First-principles data

Calculations on the band of the O-H stretch of hydrogen-bonded OH bonded to Hf and Si (mixed with the O-H stretch of hydrogen-bonded OH bonded to Si; one mode per cell) at the reacting site after the step O-HfI3* + H2O → O-HfI2(OH)* + HI (earlier: HfI4 binds at O-H and loses I as HI) on SiO2(101) (α-cristobalite, 4.9 single silanols/nm²) (simulation cell of 1.6 nm²) with r²SCAN+rVV10 (remark: not checked against measurements; the product may have lower forms) yield an infrared intensity I⊥ (per cell, field perpendicular to the surface plane) of 95 km/mol. With r²SCAN with HSE06 band edges + a hydrogenic model with r²SCAN's band mass, we obtain for phosphorus in an interstitial position (P_i) in argutite (germania) (at Δμ(P) = 0 eV vs. the element) (remark: a lower state may be missing; not checked against measurements) an energy of formation for net charge +2 with the electron chemical potential at the VBM of -0.13 eV. With LAK on r²SCAN geometries, we obtain for an O atom (bonded to 4 In; 3.20 Å from the defect) at interstitial H (charge -1; as H on metal; nearest metals In at 1.8 Å, In at 1.9 Å, Zn at 2.2 Å, Zn at 3.5 Å and In at 3.5 Å) in In-Zn-O in the amorphous phase (In:Zn at. ratio 5:1) (remark: such values missed their lab check; a learned potential made the glass; usually not the lowest form at this charge) a C_Q(¹⁷O) of 1.39 MHz. With PBEsol + Landauer transport, we obtain for Mo replacing Sc at the Σ = 11 (113)[1-10] symmetrical tilt grain boundary in Cu3Au-type Al3Sc (solute coverage of 1.81 nm⁻²) (remark: the same calculation in r2SCAN missed its lab check on pure metals' clean boundaries; may not be converged) a segregation-induced change in GB specific resistance of -0.1 fΩ m², a specific resistance of 1.61 fΩ m², an electron reflection coefficient R (mean) of 48.1 % and a conductance per area from the Landauer formula of 0.2983 ×10¹⁵ S/m².